{"compound": "Lu2S3", "space_group": "R-3m", "system": "on the lattice of Sc2S3", "method": "r2SCAN+D3(BJ)", "strong-absorption onset (α = 10 μm⁻¹) [eV]": 2.917, "reflectance (589 nm) [%]": 23.51, "index of refraction n for 589 nm light": 2.883, "Im(ñ) at 589 nm": 0.000, "index of refraction n for 193 nm light": 2.098, "Im(ñ) at 193 nm": 1.366}